First-principles data

[PBEsol] AgCu₇O₄ (silver copper oxide) in P2/m, #10, +1.5% biaxial strain parallel to (010), zero out-of-plane strain: calculated band gap = 0.5 eV
[PET-OMat-S (machine-learned potential)] hexagonal close-packed Re, under uniaxial strain of -1.6% in the [11̄00] direction: lowest optical phonon at the zone centre (negative if imaginary) = 107.2 cm⁻¹
[r²SCAN] Mg₃Cd₃Zn₂O₈ (magnesium cadmium zinc oxide) in Pmm2, #25, +3% biaxial strain parallel to (001), zero out-of-plane strain: mean electron effective mass = 0.22 electron masses
[r2SCAN+D3(BJ)] ordered Cd₀.₅Zn₀.₅ in P6̄m2, #187: density of states within about 0.2 eV of the Fermi level = 0.246 states/eV per atom, mean Fermi velocity = 12.74 10⁵ m/s